Formula & Symmetry & Theory & Remark & Result \\
\hline
Zn2GeSiN4 & P21, monoclinic & r2SCAN meta-GGA & signs depend on the cell's orientation & Pockels coefficient (r43) 0.19 pm/V; Pockels coefficient (r22) -0.16 pm/V; Pockels coefficient (r61) 0.14 pm/V; Pockels coefficient (r12) -0.13 pm/V; Pockels coefficient (r41) -0.10 pm/V; Pockels coefficient (r63) -0.07 pm/V \\
Cu2GaAlS4 & I-42m & r2SCAN meta-GGA & signs depend on the cell's orientation & Pockels coefficient (r63) -0.13 pm/V \\
Zn2SnSiN4 & I-4, tetragonal & r2SCAN meta-GGA & signs depend on the cell's orientation & Pockels coefficient (r63) 0.07 pm/V \\